We ran r2SCAN+rVV10 on orthorhombic As₄Li₆NiW in I222 and found that its bulk modulus is 52 GPa.
We ran r2SCAN+rVV10 on tetragonal AsPZn₃ in I4₁/acd and found that its bulk modulus is 70 GPa.
We ran r2SCAN+rVV10 on AgHg2AlTe4 in Pc and found that its bulk modulus is 45 GPa.
When Ta2NbRh in Fm-3m is calculated with DFT (r2SCAN), the bulk modulus is 226 GPa.
We ran r2SCAN+rVV10 on hexagonal BiKPt in P-6m2 and found that its bulk modulus is 38 GPa.
We ran r2SCAN+rVV10 on rhombohedral AgMgNaPdSb₂ in R3m and found that its bulk modulus is 64 GPa.
When cubic HfMoTi₂ in F-43m is calculated with DFT-PBEsol, the bulk modulus is 129 GPa.
When rhombohedral B₂O₆SrTi in R-3 is calculated with DFT (r2SCAN), the bulk modulus is 120 GPa.